| compound | symmetry | system | method | result |
|---|---|---|---|---|
| InGaPSb | Pm | - | PBEsol | formation energy -0.12 eV per atom |
| PtP₂SnSe₆ | C2 | two-dimensional (2D) nanosheet, 1 layer | PBE | ionisation energy 5.15 eV |
| Cd₂HgZn₂S₅ | R3m | - | Stillinger-Weber (force field) | c44 29.65 GPa; Poisson's ratio from the Hill-averaged bulk and shear moduli 0.304; longitudinal wave velocity of the polycrystalline aggregate 4.885 km s⁻¹; shear sound speed (polycrystalline) 2.592 km s⁻¹; elastic Debye temperature θ_D 304.5 K |
| TaNiAl₂ | I4̄m2 | (100)-oriented surface, 7.5 Å film | PBE | work function Φ 4.22 eV |